{"formula": "In substituted for one Ti atom 0.2 Å below the TiN(100) surface", "case": "indium relaxes away from the ideal site", "xc": "rev-vdW-DF2", "remark": "run without spin, though it may be magnetic", "height of In above the clean surface's top atoms [Å]": 1.33, "displacement of In from the lattice site [Å]": 1.50, "distance from In to the nearest N [Å]": 2.59, "Bader charge of In [e]": 0.62, "largest displacement of a host atom [Å]": 0.10}
{"formula": "single In-for-Ti substitution 0.8 Å under the mixed Si–Ti termination of TiSi(210)", "case": "lattice constants b < c < a, In shifts off the site in the relaxed structure", "xc": "rev-vdW-DF2", "height of In above the clean surface's top atoms [Å]": 0.10, "displacement of In from the lattice site [Å]": 0.94, "distance from In to the nearest Si [Å]": 2.68, "distance from In to the nearest Ti [Å]": 3.13, "Bader charge of In [e]": 0.27, "largest displacement of a host atom [Å]": 0.21}